Computed values

* Pca2_1 HfO2 (011) slab in vacuum (8 cation layers), 1 by 2 cell, polar axis c, positive face gains 1 F⁻ and negative face has as many O swapped out for F per 74 Å² cell: r2SCAN+rVV10 (remark: not checked against measurements) spacing between cation layers 7 and 8 (counted from the polarization's positive face) 1.530 Å